{"compound": "TS for the homogeneous vapor-phase exchange of ligands that converts AlH(CH3)2 and SiCl(CH3)3 into AlH(CH3)Cl and Si(CH3)4", "system": "singlet path", "method": "ωB97X-D3(BJ)", "Al-C distance (breaking bond) [Å]": 2.03, "Al-C Mayer bond order (breaking bond)": 0.75, "Si-Cl distance (breaking bond) [Å]": 2.50, "Si-Cl Mayer bond order (breaking bond)": 0.48, "Al-Cl distance (forming bond) [Å]": 2.26, "Al-Cl Mayer bond order (forming bond)": 0.67}
{"compound": "reactant complex (RC) of the protolysis AlH(CH3)2(g) + CH3CH2OH(g) → AlH(CH3CH2O)(CH3)(g) + CH4(g)", "system": "singlet", "method": "ωB97X-D3(BJ)", "Al-C distance (bond that the reaction breaks) [Å]": 1.98, "Al-C Mayer bond order (bond that the reaction breaks)": 1.02, "H-O distance (bond that the reaction breaks) [Å]": 0.97, "H-O Mayer bond order (bond that the reaction breaks)": 0.93, "Al-O distance (bond that the reaction forms) [Å]": 2.01, "Al-O Mayer bond order (bond that the reaction forms)": 0.42}
{"compound": "reactant complex (RC) of the protolysis Al(CH3O)(CH3)2(g) + CH3OH(g) → Al(CH3O)2(CH3)(g) + CH4(g)", "system": "singlet", "method": "ωB97X-D3(BJ)", "Al-C distance (bond that the reaction breaks) [Å]": 1.96, "Al-C Mayer bond order (bond that the reaction breaks)": 1.05, "H-O distance (bond that the reaction breaks) [Å]": 0.98, "H-O Mayer bond order (bond that the reaction breaks)": 0.90, "Al-O distance (bond that the reaction forms) [Å]": 1.99, "Al-O Mayer bond order (bond that the reaction forms)": 0.46}
{"compound": "the reactant complex of the gas-phase ligand exchange TaH2(CH3)Cl2 + AlH3 → TaH3Cl2 + AlH2(CH3)", "system": "singlet", "method": "ωB97X-D3(BJ)", "Al-C distance (bond that the reaction forms) [Å]": 3.20, "Al-C Mayer bond order (bond that the reaction forms)": 0.02}
{"compound": "the reactant complex of the gas-phase protolysis AlH(CH3)2 + CH3SH → AlH(CH3S)(CH3) + CH4", "system": "singlet", "method": "ωB97X-D3(BJ)", "Al-C distance (bond that the reaction breaks) [Å]": 1.97, "Al-C Mayer bond order (bond that the reaction breaks)": 1.04, "H-S distance (bond that the reaction breaks) [Å]": 1.34, "H-S Mayer bond order (bond that the reaction breaks)": 0.95, "Al-S distance (bond that the reaction forms) [Å]": 2.50, "Al-S Mayer bond order (bond that the reaction forms)": 0.44}